DFT results

crystal	symmetry	method	total magnetic moment per atom [μB/atom]
Mn<sub>2</sub>OF<sub>5</sub>	#1	HSE06 hybrid DFT	0.00
Rb3Mn2Pd2F12	Pmm2	r²SCAN+U	0.00
Ti<sub>2</sub>WC<sub>3</sub>	#166	r2SCAN meta-GGA	0.00
TaMoTe<sub>2</sub>Se<sub>2</sub>	#187	r²SCAN+rVV10	0.12